compound, space group, system, method, remark, result
tetragonal Sc₄AsSe₄, "I4/m, No. 87", -, PET-OMAD-S (machine-learned potential), -, formation energy -1.62 eV/atom
rhombohedral GeSi₇, "R3̄m, No. 166", "Sb_{Ge}, +0.8% (0001) biaxial strain ({111} of the parent cubic lattice), 1 out of 4 replaced", SCAN+rVV10, doubtful: it includes the strain energy of another functional's geometry, substitution energy 0.11 eV